Hg$_6$CdS$_7$ (space group R3m) | Stillinger-Weber (force field) | elastic stiffness coefficient c$_{44}$ 23.60 GPa | Poisson's ratio ν$_H$ in the Hill approximation 0.328 | isotropic aggregate V$_P$ 3.752 km s⁻¹ | S-wave velocity of the polycrystalline material 1.901 km s⁻¹ | Debye temperature Θ$_D$ from the average sound velocity 216.7 K
BeMgSn2As4 (space group I-42m) | BEEF-vdW | elastic stiffness coefficient c$_{44}$ 39.11 GPa | Poisson's ratio ν$_H$ in the Hill approximation 0.259 | isotropic aggregate V$_P$ 4.485 km s⁻¹ | S-wave velocity of the polycrystalline material 2.557 km s⁻¹ | Debye temperature Θ$_D$ from the average sound velocity 286.3 K
AuSr$_2$O$_2$F (space group R-3m) | PET-OMAD-S (machine-learned potential) | elastic stiffness coefficient c$_{44}$ 12.80 GPa | Poisson's ratio ν$_H$ in the Hill approximation 0.407 | isotropic aggregate V$_P$ 3.366 km s⁻¹ | S-wave velocity of the polycrystalline material 1.335 km s⁻¹ | Debye temperature Θ$_D$ from the average sound velocity 169.3 K
Ag2SrCdCl6 (space group R3) | MACE-MPA-0 (machine-learned potential) | elastic stiffness coefficient c$_{44}$ 5.34 GPa | Poisson's ratio ν$_H$ in the Hill approximation 0.414 | isotropic aggregate V$_P$ 3.345 km s⁻¹ | S-wave velocity of the polycrystalline material 1.283 km s⁻¹ | Debye temperature Θ$_D$ from the average sound velocity 144.2 K
TiZrHf$_2$N$_4$ (space group P4mm) | PET-OMat-S (machine-learned potential) | elastic stiffness coefficient c$_{44}$ 107.3 GPa | Poisson's ratio ν$_H$ in the Hill approximation 0.264 | isotropic aggregate V$_P$ 6.559 km s⁻¹ | S-wave velocity of the polycrystalline material 3.715 km s⁻¹ | Debye temperature Θ$_D$ from the average sound velocity 546.8 K
NiZnSb$_2$ (space group P-3m1) | SevenNet-0 (machine-learned potential) | elastic stiffness coefficient c$_{44}$ 6.82 GPa | Poisson's ratio ν$_H$ in the Hill approximation 0.429 | isotropic aggregate V$_P$ 3.137 km s⁻¹ | S-wave velocity of the polycrystalline material 1.106 km s⁻¹ | Debye temperature Θ$_D$ from the average sound velocity 137.7 K
LiNbPtHg (space group F-43m) | DFT (LDA) | elastic stiffness coefficient c$_{44}$ 100.7 GPa | Poisson's ratio ν$_H$ in the Hill approximation 0.350 | isotropic aggregate V$_P$ 4.348 km s⁻¹ | S-wave velocity of the polycrystalline material 2.091 km s⁻¹ | Debye temperature Θ$_D$ from the average sound velocity 281.6 K
CoIr3Sb4Se4 (space group R3) | SevenNet-0 (machine-learned potential) | elastic stiffness coefficient c$_{44}$ 37.08 GPa | Poisson's ratio ν$_H$ in the Hill approximation 0.359 | isotropic aggregate V$_P$ 4.024 km s⁻¹ | S-wave velocity of the polycrystalline material 1.885 km s⁻¹ | Debye temperature Θ$_D$ from the average sound velocity 232.6 K
SrLa2SnO6 (space group R3) | MACE-MPA-0 (machine-learned potential) | elastic stiffness coefficient c$_{44}$ 42.93 GPa | Poisson's ratio ν$_H$ in the Hill approximation 0.313 | isotropic aggregate V$_P$ 5.170 km s⁻¹ | S-wave velocity of the polycrystalline material 2.698 km s⁻¹ | Debye temperature Θ$_D$ from the average sound velocity 354.5 K
CuLaP$_2$ (space group I-4m2) | PET-OMat-S (machine-learned potential) | elastic stiffness coefficient c$_{44}$ 68.61 GPa | Poisson's ratio ν$_H$ in the Hill approximation 0.221 | isotropic aggregate V$_P$ 5.401 km s⁻¹ | S-wave velocity of the polycrystalline material 3.232 km s⁻¹ | Debye temperature Θ$_D$ from the average sound velocity 395.9 K
InZnCa$_4$ (space group P4/mmm) | PET-MAD-S 1.6 (machine-learned potential) | elastic stiffness coefficient c$_{44}$ 21.05 GPa | Poisson's ratio ν$_H$ in the Hill approximation 0.220 | isotropic aggregate V$_P$ 4.020 km s⁻¹ | S-wave velocity of the polycrystalline material 2.409 km s⁻¹ | Debye temperature Θ$_D$ from the average sound velocity 250.5 K
TaAgCo4 (space group F-43m) | DFT-PBEsol | elastic stiffness coefficient c$_{44}$ 108.0 GPa | highest spin magnetic moment among all atomic sites 0.828 μ_B | Poisson's ratio ν$_H$ in the Hill approximation 0.303 | isotropic aggregate V$_P$ 5.470 km s⁻¹ | S-wave velocity of the polycrystalline material 2.907 km s⁻¹ | Debye temperature Θ$_D$ from the average sound velocity 420.8 K
Sn$_2$InAu (space group P4mm) | DFT-HSE06 | elastic stiffness coefficient c$_{44}$ -69.75 GPa
ZnCd$_5$S$_3$Se$_3$ (space group R3) | MACE-MPA-0 (machine-learned potential) | elastic stiffness coefficient c$_{44}$ 13.30 GPa | Poisson's ratio ν$_H$ in the Hill approximation 0.347 | isotropic aggregate V$_P$ 3.670 km s⁻¹ | S-wave velocity of the polycrystalline material 1.778 km s⁻¹ | Debye temperature Θ$_D$ from the average sound velocity 198.2 K
Cu$_2$NbTi$_3$ (space group P4/mmm) | PET-OMat-S (machine-learned potential) | elastic stiffness coefficient c$_{44}$ 48.40 GPa | Poisson's ratio ν$_H$ in the Hill approximation 0.412
HgCu$_2$SiSe$_4$ (space group I-42m) | PET-OMAD-S (machine-learned potential) | elastic stiffness coefficient c$_{44}$ 32.76 GPa | Poisson's ratio ν$_H$ in the Hill approximation 0.346 | isotropic aggregate V$_P$ 3.923 km s⁻¹ | S-wave velocity of the polycrystalline material 1.903 km s⁻¹ | Debye temperature Θ$_D$ from the average sound velocity 227.2 K